Computed values

Q: What does MS-B86bl give for Lu substituting for Nb in B-Nb2O5 (space group C2/c) (1 in 8)?
A: The net spin magnetic moment per cell is 2 μB and the highest spin moment of any atom is 0.628 μB.